Simulation summary

With r2SCAN with HSE06 band edges, we obtain for In on the Cd site in wurtzite-stannite CdCu2GeS4 (Pmn21) an E(+/0) - E_VBM of 1.57 eV and an E_CBM - E(+/0) of 0.10 eV.